Computed values

[r²SCAN+rVV10] Ga2AlAsSe3 (Cm), (001) surface (remark: may be polar): surface energy = 0.68 J/m²
[r²SCAN] cubic ZrZn (Pm-3m), (210) face: work function = 3.91 eV
[r²SCAN] CuBeGaSe3 (Cm): shear modulus = 38 GPa, Young's modulus = 97 GPa
[r²SCAN+rVV10] monoclinic Ga2AlAsS3 (Cm): net moment = 0.00 μB per atom